Simulation summary

DFT-PBEsol gives B2 Mo3 (#127) an average DOS within approximately ±0.2 eV of the Fermi level of 0.486 states/eV per atom.
DFT (LDA) gives Cu1 N1 Zr2 (#160) an average DOS within approximately ±0.2 eV of the Fermi level of 0.474 states/eV per atom and a mean magnitude of the group velocity on the Fermi surface of 2.902 10⁵ m/s.
DFT-r2SCAN gives RuIr (P-6m2) an average DOS within approximately ±0.2 eV of the Fermi level of 0.860 states/eV per atom, a mean magnitude of the group velocity on the Fermi surface of 5.694 10⁵ m/s, a direction-averaged Drude plasma frequency of 8.243 eV, a ħω_p,ab of 8.288 eV, a c-axis Drude plasma frequency of 8.152 eV and a direction-averaged resistivity scaling figure of merit (ρ0λ) of 4.987 10⁻¹⁶ Ω m².
MS-PBEl gives Ge2 Mo3 Si1 Ta3 (#189) an average DOS within approximately ±0.2 eV of the Fermi level of 0.341 states/eV per atom.
DFT (LDA) predicts that Cd1 Hf1 Zn1 (#107) has an average DOS within approximately ±0.2 eV of the Fermi level of 0.522 states/eV per atom and a mean magnitude of the group velocity on the Fermi surface of 5.601 10⁵ m/s.
SCAN predicts that ZrNbTi2N4 (Pmm2) (on the lattice of ZrNbW2N4) has an average DOS within approximately ±0.2 eV of the Fermi level of 0.504 states/eV per atom.
PBEsol+SOC predicts that Al1 F6 Pt1 (#12) has an average DOS within approximately ±0.2 eV of the Fermi level of 0.683 states/eV per atom.
DFT-HSE06 gives Ge2 Mo1 Ni2 Pd1 (#99) (-1.5% uniaxial strain along [001], other dimensions held) an average DOS within approximately ±0.2 eV of the Fermi level of 0.480 states/eV per atom, a total energy per atom referenced to zero strain of 2.995 meV per atom and a uniaxial stress (+ tensile, − compressive) of -4.922 GPa.